Simulation summary

substitutional C on the Si site near the SiO2/4H-SiC(1-100) interface, at a depth of 5.8 Å in amorphous SiO2 from interface 1, 4-fold coordinated by O by HISS (remark: one site in one model; one charge is only metastable; includes a wider rearrangement of the stack; not converged with the cell's size; its depth differs with its charge; the same calculation in HSE06 missed its lab check) => trap energy ET − EV for the 0/-1 transition, with EV of 4H-SiC 4.27 eV